DFT results

Mg2Si2AsP3 (space group C2), Al on Mg's site, in the growth that favours it most by r2SCAN with HSE06 band edges → defect formation energy at mid-gap 0.23 eV
rutile magnesium fluoride, substitutional Ho impurity at the Mg site, growth conditions giving the lowest defect formation energy by r2SCAN with HSE06 band edges (remark: further charges may be stable) → formation energy at the VBM for charge state +1 -5.78 eV